Simulation summary

interstitial O near the interface of amorphous Al2O3 on amorphous In3GaZn2O8, 3.6 Å into the amorphous Al2O3 from interface 1, bonded to 1 Al + 1 In + 1 O at charge +1, bonded to 3 Al at charge -2, Fermi level at the VBM of amorphous In3GaZn2O8, against O2 molecules / HISS (remark: one site in one model; not checked against measurements) / defect formation energy in charge state 0 1.35 eV / defect formation energy in charge state -2 5.90 eV
the reaction Ni(CH2CHCH2)2* → Ni(CH2CHCH2)(CH2CHCH)* + H* on Al/Ni-terminated NiAl(110) precovered with 2.1 CH2CHCH2 per nm², 0.94 nm² cell / harmonic transition-state theory on r²SCAN+rVV10//rev-vdW-DF2 (remark: the same calculation in rev-vdW-DF2 missed its lab check on clean surfaces' barriers; may be too fast, as any rise to the separated fragments isn't counted) / log10 of the forward rate constant in s⁻¹ at 200 °C 6.9 / log10 of the forward rate constant in s⁻¹ at 300 °C 8.2 / log10 of the forward rate constant in s⁻¹ at 400 °C 9.1
iridium (Ir) (#225), vanadium atoms randomly occupying iridium lattice sites, defect-to-lattice-site ratio 2.9:100 / DFT-PBEsol / root-mean-square displacement of atoms from their ideal lattice positions 0.02 Å / ε₁,max over all cells, relative to the perfect crystal at equal volume, ±2 points 0.1 %
gaseous BHMe, name: hydrido(methyl)boron / binary-encounter-Bethe (BEB) theory on G0W0 levels//ωB97X-D3(BJ) (remark: not checked against measurements) / 70 eV total electron ionisation (EI) cross-section 5.86 Å² / 100 eV total electron ionisation (EI) cross-section 5.57 Å² / 200 eV total electron ionisation (EI) cross-section 4.27 Å² / 500 eV total electron ionisation (EI) cross-section 2.44 Å² / 1000 eV total electron ionisation (EI) cross-section 1.46 Å²
Si(111), with one OH on each top Si atom, band of the O-H stretch of weakly hydrogen-bonded OH bonded to Si (one mode per cell) at the reacting site after the step O-H* + MoO2Cl2 → O-MoO2Cl* + HCl, 1.2 nm² cell / rev-vdW-DF2 (remark: not checked against measurements; an idealized termination; the product may have lower forms) / IR intensity per cell from the dynamic dipole normal to the surface 20 km/mol
Ga at the Al site near the Al0.25Ga0.75N(0001) interface with Al2O3 on top, 4.8 Å deep in a-Al2O3 on Ga-face Al0.25Ga0.75N (0001), interface 1, 4 O neighbours / HISS (remark: one site in one model; one charge is only metastable; the glass itself may hold the carrier; the same calculation in HSE06 missed its lab check) / ε(0/-1) − E_VBM, Al0.25Ga0.75N 4.74 eV
cubic boron nitride, boron-on-nitrogen antisite defect, charge +3, spin 1/2, about C1 symmetry, nucleus: N with 4 B at 1.55 to 1.58 Å, 2.02 Å from the atom with the most spin / hybrid DFT (HSE06) (remark: this charge is never the stable one) / smallest-magnitude principal value of the ¹⁴N hyperfine tensor 23.8 MHz / intermediate-magnitude principal value of the ¹⁴N hyperfine tensor 23.8 MHz / principal ¹⁴N hyperfine coupling constant of largest magnitude 43.4 MHz / core spin-polarisation contribution to the ¹⁴N Fermi contact term -5.76 MHz
amorphous InGaZnO4 with 6.9 OH per nm², surface O atom (bonded to In and Zn, and to B of the adsorbate; 0.5 Å below the adsorbate-free surface's top heavy atom) beside the adsorbed product of the step O-H* + O-BCl2* → (O)2BCl* + HCl (earlier: BCl3 binds at O-H and loses Cl as HCl), coverage 0.86 per nm² / r²SCAN ΔSCF on r²SCAN+rVV10 geometries (remark: its lab check passed, but had no case like this; one small patch, and a learned potential made the glass; the surface is metastable, as it has a lower form; the product may have lower forms) / O 1s BE (vs. E_vac of the adsorbate-free surface, one-point calibration to experiment) 535.61 eV / O 1s core-level shift with respect to the substrate line 1.06 eV / ΔBE_initial(O 1s) vs. substrate peak 0.19 eV / final-state (screening) contribution to the O 1s binding energy shift from the substrate line 0.87 eV
amorphous oxide of In and Zn in the atomic ratio 1:5, Zn atom (bonded to 4 O; 3.94 Å from the defect) at interstitial H (charge +1; as a hydroxyl; nearest metals In at 2.5 Å, Zn at 2.5 Å, Zn at 2.6 Å, Zn at 2.8 Å and Zn at 2.8 Å) / DFT (r2SCAN) (remark: not checked against measurements; a learned potential made the glass; includes a lasting rearrangement of the glass; without the cell's charged background, about 0.2 eV higher per unit of positive charge; with the core hole its sign may differ) / Zn 1s BE shift (initial state only) vs. mean Zn BE of the defect-free film 0.12 eV / initial-state contribution to the Zn 1s binding energy shift, referenced to the same atom with no defect present -0.09 eV
β-Si3N4(0001) with 6.0 NH2 and 6.0 NH per nm², reaction N-SiHCl2* + N → N-SiCl2* + NH (hydrogen abstraction by a radical; following N-H* + SiHCl3 → N-SiHCl2* + HCl; the grafted Si is bonded to one NH of the surface), 1.50 nm² cell / r²SCAN+rVV10 (remark: not checked against measurements) / E(TS) − E(adsorbed reactants) 0.41 eV / E(TS) − E(separated reactants) 0.30 eV / reverse activation energy relative to the adsorbed products 0.21 eV / overall E_a (max. rise from any state to a later state, incl. desorption) 0.43 eV
the reaction Al(C2H5)3Cl* → Al(C2H5)2Cl* + C2H5* on Al/Cu-terminated θ-CuAl2(101) / r²SCAN+rVV10//rev-vdW-DF2 (remark: this method puts whole depositions too far uphill) / ΔE_r (each adsorbed species calculated separately) -1.04 eV
gaseous Y(NH2)3, name: triamidoyttrium / binary-encounter-Bethe (BEB) theory on G0W0 levels//ωB97X-D3(BJ) (remark: not checked against measurements) / σ_max (total electron-impact ionization) 14.2 Å² / position of the maximum in the electron ionisation cross-section 72 eV
Ge(100)-(2×1), with one Cl on each dimer atom, one impact of a neutral 25 eV Ar atom, incident along the normal, on a line that passes 0.71 Å from Ge 2.6 Å below the top and 1.29 Å from Ge 4.0 Å below the top, slab at 0 K / RPBE on r²SCAN geometries (remark: not checked against measurements; one trajectory, not a mean) / ΔE from the pre-impact slab and free projectile to the relaxed slab and everything that left it, at rest 1.80 eV
initially bare Rh(100), after adsorbing 13.9 H per nm², removal of one surface atom as Rh(g), 1.15 nm² cell / RPBE//r²SCAN+rVV10 (remark: not checked against measurements; an upper bound; r2SCAN+rVV10's magnetism here may be an artefact) / E_removal (easiest site found, any ligands from the surface) 6.16 eV
single bismuth adatom on bare WC(0001) ending in W / r²SCAN+rVV10 (remark: this method missed its lab check on metal adatoms) / energy change on adsorbing an isolated atom on the surface (negative if bound) -4.183 eV
platinum (Pt) (#225), bound vacancy–phosphorus pair, vacancies in thermal equilibrium, P2 partial pressure of 1 bar, neglecting compound formation / PBEsol on rescaled r²SCAN geometries (remark: not checked against measurements; run without spin, though r2SCAN would give the crystal moments; beyond the dilute limit, so only a formal value) / log10 of the equilibrium concentration of dissolved P in atoms per host atom at 100 °C 12.3 / log10 of the equilibrium concentration of dissolved P in atoms per host atom at 400 °C 5.3 / log10 of the equilibrium concentration of dissolved P in atoms per host atom at 800 °C 2.2